Calculations on RbCuSe$_{4}$ (rubidium copper selenide) (P2$_{1}$2$_{1}$2$_{1}$, #19) with r2SCAN+rVV10 yield a net magnetic moment μ of 0.00 μB per atom.
Calculations on NdPdSb2 (P4/nmm) with r²SCAN (remark: 4f moments left out) yield a net magnetic moment μ of 0.00 μB per atom.